Calculated properties

Formula & Space group & Case & Functional & Remark & Result \\
\hline
hexagonal La$_{2}$O$_{3}$ & P-3m1 & nitrogen incorporated on the oxygen sublattice, total spin moment of 2 μB in the +3 charge state and 1 μB in the +2 charge state & DFT (r2SCAN) & one charge is never the lowest (negative U); such energies were too low in their lab check & vertical emission energy if radiative (electron capture at charge +3) 2.17 eV \\
interstitial B at the coincidence interface of IrAl(110) with O-terminated α-quartz SiO2(0001) & - & one solute atom per 1.27 nm², matched at 10:6 surface cells, rotated by 0°, SiO2 strained by 1.4% and -0.6% & RPBE & the same calculation in r2SCAN missed its lab check; an idealized interface, with no sites tried inside the SiO2; the partner has distorted; the conductor would break within itself first; the fracture surfaces are metastable; the bare oxygen-rich face may have a lower form & Rice-Wang change in the work of separation per solute atom (negative if embrittling) (solute on the IrAl fracture surface) 0.56 eV \\
unmodified nickel (111) & - & ordered monolayer of the thiol C11H25NS (R-SH → RS* + ½ H2, R = 11-aminoundecyl), 5.5 × 10¹⁴ molecules/cm², 2 per cell & optB88-vdW on rev-vdW-DF2 geometries & not checked against measurements; uncertain by about 0.2 μB & change in the ferromagnetic slab's spin moment on coating -0.3 μB per molecule \\
amorphous InGaZnO$_{4}$ with 6.9 OH/nm² & - & band of the bend of OH bonded to Ga and In (the higher in wavenumber of 2 such; one mode per cell) at the reacting site before the step O-SiH2(NHtBu)* + H2O → O-SiH2(OH)* + tBuNH2 (earlier: SiH2(NHtBu)2 binds at O-H and loses NHtBu as tBuNH2), 1.2 nm² per periodic cell & rev-vdW-DF2 & such values missed their lab check in r2SCAN+rVV10; one small patch, and a learned potential made the glass & harmonic wavenumber 1153 cm-1 \\
near-interface Si vacancy, HfO$_{2}$/SiO$_{2}$ on (110) Si & - & 6.5 Å into the Si from interface 4, the lower (110) face of Si against SiO2, at a site bonded to 4 Si & hybrid DFT (HSE06) & one site in one model; shallow levels aren't counted; a nearby site is lower; a lower state of another sort isn't counted & stable charge with the Fermi level at the VBM of Si 1 e; stable charge with the Fermi level at the CBM of Si -2 e \\
gas-phase ligand-exchange TS for ZrF$_{4}$ + SiH(CH$_{3}$)$_{3}$ → ZrHF$_{3}$ + SiF(CH$_{3}$)$_{3}$ & - & reaction path with spin multiplicity 1 & ωB97X-D3(BJ) & - & magnitude of the imaginary frequency 149 cm-1; Zr-Si distance (additional bond between the two reactants) 2.96 Å; Zr-Si Mayer bond order (additional bond between the two reactants) 0.20; total Hirshfeld charge on the first reactant's atoms -0.12 e \\
amorphous Ga-Zn-O with Ga:Zn = 1:5 & - & O atom (bonded to 4 Zn; 3.24 Å from the defect) at an O vacancy holding two H (charge 0; as two H on metals; the missing O was bonded to 4 Zn; nearest metals Zn at 2.0 Å, Zn at 2.1 Å, Zn at 2.4 Å, Zn at 2.8 Å and Zn at 2.9 Å) & DFT (r2SCAN) & not checked against measurements; a learned potential made the glass; includes a lasting rearrangement of the glass; with the core hole its sign may differ & initial-state O 1s binding-energy shift (relative to its element's mean in the defect-free film) 0.12 eV; initial-state O 1s binding-energy shift (relative to the same atom without the defect) 0.12 eV \\
reaction Mo((CH3)3CN)2(N(CH3)2)2* + O* → Mo(CH3C(CH2)(CH3)N)((CH3)3CN)(N(CH3)2)2* + OH* on Mo(321) precovered with 7.8 O per nm² & - & slab cell with a surface area of 1.67 nm² & optB88-vdW//rev-vdW-DF2 & the same calculation in rev-vdW-DF2 missed its lab check on clean surfaces' barriers; the layer rearranges into a higher form than its reference, and a lower one may exist; the clean surface's cell may differ in width & energy of the transition state less that on the clean surface, both relative to the gas 1.64 eV \\
reaction MoBr* + H* → Mo* + HBr* on Si-terminated hexagonal MoSi2(10-11) & - & - & harmonic transition-state theory on RPBE//rev-vdW-DF2 & the saddle is mainly another motion than the bond's breaking & log10 of the forward rate constant in s⁻¹ (200 °C, per site at unit coverages) -10.6; log10 of the forward rate constant in s⁻¹ (300 °C, per site at unit coverages) -6.2; log10 of the forward rate constant in s⁻¹ (400 °C, per site at unit coverages) -3.2; log10 of the backward rate constant in s⁻¹ (300 °C, per site at unit coverages) 12.2 \\
chlorinated monoclinic HfO$_{2}$(-111) surface at a Cl coverage of 9.2 nm⁻² & - & reaction Hf* + 4 Cl* + CH3COOH(g) → Hf vacancy + HfCl3(CH3COO)(g) + HCl(g) at a top Hf atom (originally bonded to 4 O and 3 Cl), 1.31 nm² slab cell & ωB97M-V//r2SCAN+rVV10 & r2SCAN+rVV10 missed its lab check on which materials etch; includes the strain of a crowded layer; may include a rearrangement of the surface & overall reaction energy per atom removed 1.69 eV \\
baddeleyite (ZrO$_{2}$) & - & carbon at an interstitial site, M$_{tot}$ = 0 μ_B at q = 0, M$_{tot}$ = 1 μ_B at q = -1, metastable state at q = 0 & hybrid DFT (HSE06) & one charge is never the lowest (negative U); such barriers missed their lab check, and real ones can be far lower & Marcus capture barrier (electron capture at charge 0) 0.00 eV \\
amorphous In2O3 & - & O atom (bonded to 4 In; 2.87 Å from the defect) at an O vacancy (charge +2; the missing O was bonded to 4 In; nearest metals In at 2.2 Å, In at 2.6 Å, In at 2.7 Å, In at 2.8 Å and In at 3.6 Å) & DFT (r2SCAN) & not checked against measurements; a learned potential made the glass; includes a lasting rearrangement of the glass; without the cell's charged background, about 0.2 eV higher per unit of positive charge; with the core hole its sign may differ & initial-state O 1s binding-energy shift (relative to its element's mean in the defect-free film) 0.17 eV; initial-state O 1s binding-energy shift (relative to the same atom without the defect) 0.12 eV \\
α-cristobalite SiO2(101) with 4.9 single silanols per nm² & - & band of the scissor of OH2 bonded to La (one mode per cell) at the reacting site after the step La-O-H* + Hf(NMe2)4 → La-O-Hf(NMe2)3* + HNMe2 (earlier: LaCp3 binds at O-H and loses Cp as CpH, then H2O replaces the grafted group's Cp with OH, releasing CpH (twice)), 1.6 nm² cell & r2SCAN+rVV10 & not checked against measurements; other bonds also changed, which the equation doesn't show; the product may have lower forms & infrared intensity (per cell, field normal to the surface) 6.7 km/mol \\
rutile GeO$_{2}$ & - & aluminum at an interstitial site, charge +3, defect conc. 1E20 cm-3, w/o free-carrier scattering & HSE06 (partly with r2SCAN force constants) + T-matrix and Boltzmann transport & the same calculation in r2SCAN missed its lab check on dopants that give free carriers; the defect's scattering is probably a little low & mean phonon-defect scattering rate from the force-constant change alone (1.5 THz) 4.4 ns⁻¹; mean phonon-defect scattering rate from the force-constant change alone (2 THz) 16 ns⁻¹; mean phonon-defect scattering rate from the force-constant change alone (3 THz) 100 ns⁻¹; mean phonon-defect scattering rate from the force-constant change alone (4 THz) 270 ns⁻¹; mean phonon-defect scattering rate from the force-constant change alone (6 THz) 160 ns⁻¹; mean phonon-defect scattering rate from the force-constant change alone (8 THz) 150 ns⁻¹ \\
4H-SiC & P63mc & Be on Si's site next to P on Si's site, 4H polytype, charge 0, C1 symmetry & HSE06 at r2SCAN's lattice & - & mean distance from P to 4 C neighbours (for the defect's P) 1.817 Å; mean distance from Be to 3 C neighbours (for the defect's Be) 1.832 Å \\
clean 2×1-reconstructed Ge(001) surface & - & band of the antisymmetric P-H stretch of PH2 bonded to Ge (one mode per cell) at the reacting site after the step PH3(g) → PH2* + H* (at the two atoms of one dimer (bare Ge and bare Ge)), 2.6 nm² per periodic cell & DFT-PBEsol & not checked against measurements; the product may have lower forms; rough, from few k-points & infrared intensity (per cell, summed over both in-plane directions) 4.0 km/mol \\
glassy HfOF$_{2}$ & - & ligand transfer F* + AlCl(CH3)2 → Cl* + AlF(CH3)2, which hands Cl to a top Hf atom (originally bonded to 6 F), 1.39 nm² slab cell & RPBE//r2SCAN+rVV10 & r2SCAN+rVV10 missed its lab check on barriers; a lower path may exist; one site of one small amorphous model; the barrier may be largely the molecule's release from another site & activation barrier (from the adsorbed state) 0.73 eV; transition-state energy (relative to the separated reactants) 0.28 eV; reverse barrier (from the adsorbed products) 0.79 eV; overall barrier (largest rise from any state to a later one, desorption included) 0.73 eV \\
MgO & - & niobium incorporated on the magnesium sublattice, charge +1, spin 1, about D4h symmetry, nucleus: O with 1 Nb at 2.11 Å and 5 Mg at 2.12 to 2.15 Å, 2.11 Å from the atom with the most spin, mean of 4 alike & r2SCAN on HSE06 geometries & in a test radical the isotropic part was over 25% off the all-electron value & isotropic ¹⁷O hyperfine coupling a -2.71 MHz; axial ¹⁷O hyperfine coupling b (A∥ = a + 2b) -3.75 MHz \\
SiO$_{2}$/4H-SiC(11-20) interface & - & Si atom (bonded to 2 O at 1.65 to 1.68 Å, 1 C at 1.88 Å and 1 Si at 2.37 Å; 1.5 Å from the defect's centre; 0.7 Å into the amorphous SiO2 from the interface) at an O vacancy (charge -2; 2.0 Å into the amorphous SiO2 from the interface) in a stack & r2SCAN ΔSCF on HSE06 geometries & atoms' shifts narrowly missed their lab check; one small model of the interface; its carriers may lie in a trap of the stack's own; the defect has rebonded away from its first site; the frozen core made Si's shifts 12% too large in test molecules; includes this model's interface dipole & core-level Si 2p binding-energy shift (relative to the mean line inside the 4H-SiC without the defect) -0.11 eV \\
gaseous VCl3(NiPr2)⁻ & - & triplet, anion of: trichloro(diisopropylamido)vanadium & ωB97M-V//ωB97X-D3(BJ) & the singlet is spin-contaminated, so the true gap is probably about twice this & electronic energy of the singlet relative to the triplet 0.51 eV \\
reaction Co(iPr-dad)2* → Co(CH3CH(CH3)NCHCNCH(CH3)CH3)(iPr-dad)* + H* on Si-terminated CoSi2(111) precovered with 4.0 CH3 per nm² & - & 1.49 nm² cell, iPr-dad: 1,4-diisopropyl-1,4-diazabutadiene & harmonic transition-state theory on RPBE//rev-vdW-DF2 & the layer rearranges into a higher form than its reference, and a lower one may exist; any barrier to entering the layer is left out; may be too fast, as any rise to the separated fragments isn't counted & log10 of the reaction probability per collision from the gas (300 °C, if the layer doesn't block it) -25.6 \\
the reaction RuCp2* → Ru(cyclo[CCHCHCHCH])(Cp)* + H* on Al/Ru-terminated RuAl(110) & - & - & harmonic transition-state theory on optB88-vdW//rev-vdW-DF2 & the same calculation in rev-vdW-DF2 missed its lab check on barriers; an adsorbate's ring lies on the surface, and has nearly left its metal & log10 of the backward rate constant in s⁻¹ (300 °C, per site at unit coverages) -6.1 \\
non-crystalline In–Ga–Zn oxide with [In]:[Ga]:[Zn] = 2:3:1 & - & O atom (bonded to 1 In and 2 Ga; 3.09 Å from the defect) at an O vacancy (charge +2; the missing O was bonded to 1 In, 1 Ga and 1 Zn; nearest metals Zn at 1.7 Å, Ga at 1.9 Å, In at 2.3 Å, Ga at 3.5 Å and Ga at 3.8 Å) & DFT (r2SCAN) & not checked against measurements; a learned potential made the glass; without the cell's charged background, about 0.2 eV higher per unit of positive charge; with the core hole its sign may differ & initial-state O 1s binding-energy shift (relative to its element's mean in the defect-free film) 0.56 eV; initial-state O 1s binding-energy shift (relative to the same atom without the defect) 0.39 eV \\
non-crystalline In–Ga–Zn oxide with [In]:[Ga]:[Zn] = 2:1:3 & - & O atom (neighbours Zn at 1.95 Å (which has 4 O), Zn at 1.98 Å (4 O), Zn at 1.98 Å (4 O), Zn at 2.04 Å (4 O)), pristine, quenched model 4 & LAK ΔSCF on r2SCAN geometries & not checked against measurements; a learned potential made the glass & core-level O 1s binding-energy shift (relative to its element's mean in the defect-free film) 0.14 eV \\